Computed values

| compound | symmetry | theory | electron effective mass m* [m₀] |
|---|---|---|---|
| triclinic C$_{16}$H$_{11}$N$_{5}$S$_{2}$ | P$\bar{1}$, #2 | r²SCAN+rVV10 | 2.90 |
| cubic AgCaSbSr | F$\bar{4}$3m, #216 | r²SCAN+rVV10 | 0.17 |
| ZnIn2Se4 | R3m | r²SCAN+rVV10 | 0.11 |
| tetragonal As$_{2}$CuIn$_{3}$Se$_{2}$ | P$\bar{4}$m2, #115 | HSE06 + spin-orbit coupling | 0.05 |
| orthorhombic Ba$_{2}$Bi$_{6}$O$_{27}$SrTa$_{6}$ | Immm, #71 | DFT (r2SCAN) | 0.48 |
| monoclinic C$_{4}$H$_{3}$BrN$_{2}$ | P2$_{1}$/c, #14 | r²SCAN+rVV10 | 4.40 |
| monoclinic barium superoxide | C2, #5 | DFT (r2SCAN) | 20.00 |
| orthorhombic CsH$_{5}$N$_{2}$ | Pnma, #62 | DFT (r2SCAN) | 0.44 |
| trigonal I$_{6}$Li$_{2}$Sn | P$\bar{3}$1m, #162 | r²SCAN+rVV10 | 0.53 |
| rhombohedral B$_{2}$H$_{6}$Ra | R3m, #160 | r²SCAN+rVV10 | 0.94 |
| rhombohedral H$_{6}$PtRa | R$\bar{3}$m, #166 | DFT (r2SCAN) | 0.47 |
| trigonal Be$_{2}$F$_{8}$K$_{3}$Na | P$\bar{3}$m1, #164 | DFT (r2SCAN) | 0.58 |
| monoclinic Br$_{4}$CeK | C2/m, #12 | r²SCAN+rVV10 | 22.00 |
| triclinic C$_{9}$H$_{8}$BrNO$_{2}$ | P$\bar{1}$, #2 | r²SCAN+rVV10 | 6.30 |
| AcCuTeO6 | P312, no. 149 | DFT (r2SCAN) | 7.10 |
| Ba3Cu2O5 | Immm | DFT (r2SCAN) | 7.30 |
| MgTiPd2Sb2 | I-42d | DFT (r2SCAN) | 1.30 |
| rhombohedral RbCmSe$_{2}$ | R$\bar{3}$m, #166 | r²SCAN+rVV10 | 0.66 |
| orthorhombic MgP$_{2}$Sr$_{2}$ | Cmc2$_{1}$, #36 | r²SCAN+rVV10 | 0.41 |
| monoclinic F$_{5}$PdZn | C2/c, #15 | DFT (r2SCAN) | 1.80 |
| monoclinic BiSe$_{4}$TbTl$_{2}$ | P2/m, #10 | r²SCAN+rVV10 | 0.24 |
| monoclinic CrGeLiS$_{3}$ | P2$_{1}$/m, #11 | r²SCAN+rVV10 | 2.30 |
| rhombohedral BaBr$_{8}$Ca$_{3}$ | R$\bar{3}$m, #166 | r²SCAN+rVV10 | 0.84 |
| rhombohedral Cl$_{6}$InK$_{2}$Tl | R3, #146 | r²SCAN+rVV10 | 0.76 |